Within transition-state theory on HSE06-D3(BJ)//r2SCAN+rVV10, the etch step (*Ge)2(*GeH)Ge(OH) + HCl(g) → (*Ge)2(*GeH)GeCl + H2O(g) (HCl replacing OH) on germanium (100)-(2×1) surface whose dimers each carry one OH and one H, with OH always on the same side of the row (at the Ge whose 1.80 Å bond ruptures, initially bound to O at 1.80 Å and to Ge at 2.44, 2.45 and 2.52 Å, lateral cell area 1.28 nm²) (remark: r2SCAN+rVV10 missed its lab check on barriers; a higher saddle may lie on the way; a proton is already shared or passed in the adsorbed state; the saddle covers only a later part of the step) is found to have a log10 of the rate constant of crossing the barrier in s⁻¹ (from the adsorbed state, 25 °C) of 9.1, a log10 of the rate constant of crossing the barrier in s⁻¹ (from the adsorbed state, 250 °C) of 10.8 and a log10 of the rate constant of crossing the barrier in s⁻¹ (from the adsorbed state, 600 °C) of 11.7. The reaction B(CH3)3(g) → B(CH3)2* + CH3* (dissociative adsorption; B(CH3)2 goes to the Si rest atom and CH3 to the Si adatom) at an adatom and the nearest rest atom (bare Si and bare Si) on clean Si(111)-2×2 with adatoms (1.54 nm² cell) was studied in transition-state theory on r2SCAN+rVV10 (remark: this method missed its lab check on barriers), where its log10 of the rate constant of crossing the barrier in s⁻¹ (from the adsorbed state, 400 °C) equals 6.8, its log10 of the rate constant of crossing the barrier in s⁻¹ (from the adsorbed state, 600 °C) equals 8.2, its log10 of the rate constant of crossing the barrier in s⁻¹ (from the adsorbed state, 800 °C) equals 9.1 and its log10 of the rate constant of crossing the barrier in s⁻¹ (from the adsorbed state, 1000 °C) equals 9.7. Within transition-state theory on HSE06-D3(BJ)//r2SCAN+rVV10, the reaction La-O-H* + ZrCl4 → La-O-ZrCl3* + HCl (next cycle's ligand exchange; following O-H* + LaCp3 → O-La(C5H5)2* + CpH and then O-La(C5H5)2* + H2O → O-La(C5H5)(OH)* + CpH and then O-La(C5H5)(OH)* + H2O → O-La(OH)2* + CpH; the grafted La is bonded to two O and two OH of the surface) on α-cristobalite SiO₂(101) surface with 4.9 single silanol groups/nm² (calculated in a cell of 1.63 square nanometers) (remark: r2SCAN+rVV10 missed its lab check on barriers; a lower path may exist; the products lie above the transition state; the starting surface has a lower form) is found to have a log10 of the rate constant of crossing the barrier in s⁻¹ (from the adsorbed state, 100 °C) of -1.0, a log10 of the rate constant of crossing the barrier in s⁻¹ (from the adsorbed state, 200 °C) of 2.1, a log10 of the rate constant of crossing the barrier in s⁻¹ (from the adsorbed state, 300 °C) of 4.2 and a log10 of the rate constant of crossing the barrier in s⁻¹ (from the adsorbed state, 400 °C) of 5.6. The reaction O-GaCl2* + H2O → O-GaCl(OH)* + HCl (co-reactant's ligand exchange; following O-H* + GaCl3 → O-GaCl2* + HCl; the grafted Ga is bonded to one O and one OH of the surface) on rutile SnO₂(110), hydroxylated with 4.7 terminal OH/nm² and 4.7 bridging OH/nm² (cell cross-section 1.29 nm² parallel to the surface) was studied in transition-state theory on r2SCAN+rVV10 (remark: this method missed its lab check on barriers; sensitive to the slab's thickness; the products lie above the transition state), where its log10 of the rate constant of crossing the barrier in s⁻¹ (from the adsorbed state, 300 °C) equals 5.7 and its log10 of the rate constant of crossing the barrier in s⁻¹ (from the adsorbed state, 400 °C) equals 6.8. Within transition-state theory on RPBE//r2SCAN+rVV10, the reaction Mg (adatom) + Al (top layer) → Mg (top layer) + Al (adatom) (an adatom's exchange into the top layer) on AlAs(110) surface without adsorbates (cell cross-section 1.36 nm² parallel to the surface) (remark: not checked against measurements) is found to have a log10 of the rate constant of crossing the barrier in s⁻¹ (400 °C) of 3.3, a log10 of the rate constant of crossing the barrier in s⁻¹ (550 °C) of 5.1 and a log10 of the rate constant of crossing the barrier in s⁻¹ (700 °C) of 6.4. The reaction F* + H* → HF(g) (recombinative desorption) at facing atoms of two dimer rows (Si-F and Ge-H) on otherwise passivated Si(001)-(2×1):H surface (calculated in a cell of 2.36 square nanometers) was studied in transition-state theory on r2SCAN+rVV10 (remark: this method missed its lab check on barriers; a state with two lone dangling bonds may have a lower, spin-polarized form; the products lie above the transition state), where its log10 of the rate constant of crossing the barrier in s⁻¹ (400 °C) equals -8.6, its log10 of the rate constant of crossing the barrier in s⁻¹ (600 °C) equals -3.6, its log10 of the rate constant of crossing the barrier in s⁻¹ (800 °C) equals -0.4 and its log10 of the rate constant of crossing the barrier in s⁻¹ (1000 °C) equals 1.8. The reaction O-AlMe(OiPr)* + H2O → O-Al(OH)(OiPr)* + CH4 (co-reactant's ligand exchange; following O-H* + AlMe2(OiPr) → O-AlMe(OiPr)* + CH4; the grafted Al is bonded to one O and one OH of the surface) on amorphous Ta₂O₅ with a surface OH concentration of 4.7 per nm² (cell cross-section 1.27 nm² parallel to the surface) was studied in transition-state theory on rev-vdW-DF2//r2SCAN+rVV10 (remark: r2SCAN+rVV10 missed its lab check on barriers; one patch of a glass that a learned potential made), where its log10 of the rate constant of crossing the barrier in s⁻¹ (from the adsorbed state, 300 °C) equals 5.2 and its log10 of the rate constant of crossing the barrier in s⁻¹ (from the adsorbed state, 400 °C) equals 6.3. Within transition-state theory on HSE06-D3(BJ)//r2SCAN+rVV10, the etch step (*N)SiF3 + HF(g) + HF(g) → *NH + HF(g) + SiF4(g) (HF breaking the last Si-N back bond, with a second HF as the proton's relay; once the site has reacted with 2 HF) on β-phase Si₃N₄ (0001) surface functionalized with fluorine at 6.0 atoms/nm² and NH at 6.0 groups/nm² (computational cell spanning 1.50 nm² in the surface plane) (remark: r2SCAN+rVV10 missed its lab check on barriers) is found to have a log10 of the rate constant of crossing the barrier in s⁻¹ (from the adsorbed state, 25 °C) of -11.2, a log10 of the rate constant of crossing the barrier in s⁻¹ (from the adsorbed state, 250 °C) of -1.9 and a log10 of the rate constant of crossing the barrier in s⁻¹ (from the adsorbed state, 600 °C) of 3.0.